We ran HSE06 on an O(i)-Sn(In) pair in bixbyite indium sesquioxide (Ia-3) (charge 0, spin 1/2, on the In site with 6 O at a mean 2.19 Å, about C1 symmetry, nucleus: In with 6 O at 2.11 to 2.22 Å, 2.11 Å from the atom with the most spin) (remark: this charge is never the stable one) and found that its ¹¹⁵In nuclear quadrupole coupling constant is 193 MHz, its EFG asymmetry (Vxx − Vyy)/Vzz is 0.28, its spin density integrated over the atom's Voronoi cell is -0.007 electrons, its s-orbital spin population in the atom's PAW sphere is -0.003 electrons and its atomic p spin population ρp (PAW sphere) is -0.005 electrons.